monoclinic Al2InN3 [No. 8], oxygen atom occupying a nitrogen lattice site (site 2 of 6), on 1 of 18 sublattice sites by r2SCAN+D3(BJ) (remark: doubtful: it includes the strain energy of another functional's geometry) => substitution energy E_sub -1.54 eV